Simulation summary

compound; symmetry; case; method; remark; result
Na atom inserted into amorphous GeO₂; -; charge state q = +1, electron chemical potential at midgap, average over the cells' most stable sites; HSE06 on r2SCAN geometries; "not checked against measurements; a learned potential made the glass"; formation energy with μ_Na set to the energy of an isolated Na atom -4.47 eV
Al₃Sc; Pm3̄m, no. 221; Hf_Al, chemical-potential range limited by precipitation of the pure elements or by vacancies forming spontaneously, without other compounds as competing phases; RPBE on r2SCAN geometries; not checked against measurements; "defect formation energy of dissolved Hf, Al-rich chemical potentials, bulk Hf reference 1.09 eV; defect formation energy of dissolved Hf, Sc-rich chemical potentials, bulk Hf reference 0.51 eV"
densified amorphous SiO2; -; one NO molecule, at one cell's lowest site, centred 2.85 Å from the nearest atom of the undisturbed glass, closest contact N to O 2.70 Å; PBE0-D3(BJ) on r2SCAN+rVV10 geometries; "not checked against measurements; the glass is a bond-switching model; the search can miss sites where the gas takes an electron or reacts"; incorporation energy E_inc (free-gas reference, negative means bound) -0.18 eV
Mo atom inserted into amorphous Ti₃₅Al₁₅N₅₀; -; relaxed from the largest voids, site-averaged; PBEsol on r2SCAN geometries; "not checked against measurements; a learned potential made the glass"; heat of solution relative to bulk Mo 0.74 eV
Mo; Im-3m; H trapped at a vacancy, H next to 5 Mo, including the vacancy's formation, H taken from H2 gas; r2SCAN+rVV10 on rescaled r2SCAN geometries; not checked against measurements; "solution energy without ZPE correction 2.74 eV; solution energy with zero-point vibrational energy (ZPVE) evaluated at the r2SCAN level 2.73 eV"
amorphous Si4O5N2; -; one H2 molecule, at one cell's lowest site, centred 3.17 Å from the nearest atom of the undisturbed glass, closest contact H to O 2.89 Å; PBE0-D3(BJ) on r2SCAN+rVV10 geometries; "not checked against measurements; a learned potential made the glass"; incorporation energy E_inc (free-gas reference, negative means bound) -0.17 eV
organosilicate glass (SiCOH) with CH2 as a quarter of its bridges (modelled as Si32C16O48H32); -; one HCl molecule, at one cell's lowest site, centred 2.61 Å from the nearest atom of the undisturbed glass, closest contact H to O 2.00 Å; r2SCAN on r2SCAN+rVV10 geometries; "not checked against measurements; the glass is a bond-switching model"; incorporation energy E_inc (free-gas reference, negative means bound) -0.22 eV
NNb₂; P3̄1m, no. 162; Ni_N, lowest-energy inequivalent site; optB86b-vdW on r2SCAN geometries; not checked against measurements; solution energy of Ni relative to bulk Ni and N₂ 5.46 eV